Computed values

Ru₃Pt [No. 187]
functional: r2SCAN meta-GGA
formation energy: 0.00 eV/atom

Hg₄CdS₅ [No. 156]
functional: r2SCAN+rVV10
formation energy: -0.31 eV/atom

Rb₄SrZr₈W₅₂Bi₈ [No. 123]
functional: DFT (PBEsol)
formation energy: -0.04 eV/atom

Hg₄Zr₁₁N₁₀ [No. 164]
functional: r2SCAN meta-GGA
formation energy: -1.56 eV/atom

InGaI₃ [No. 14]
functional: r2SCAN+rVV10
formation energy: -0.54 eV/atom

Mn₇Si₂B₆ [No. 65]
functional: r2SCAN meta-GGA
formation energy: -0.39 eV/atom

Ti₂W₃N₅ [No. 38]
functional: r2SCAN meta-GGA
formation energy: -1.02 eV/atom

NaBa₂Sr₂SiS₄ [No. 111]
functional: r2SCAN meta-GGA
formation energy: -1.92 eV/atom

Mn₃Fe₃As₂S [No. 189]
functional: r2SCAN meta-GGA
formation energy: -0.23 eV/atom

barium thorate [No. 62]
functional: r2SCAN meta-GGA
formation energy: -3.63 eV/atom

gadolinium zirconate [No. 9]
functional: r2SCAN meta-GGA
formation energy: -3.76 eV/atom

LiWIn26P26 [F-43m]
functional: r2SCAN meta-GGA
formation energy: -0.22 eV/atom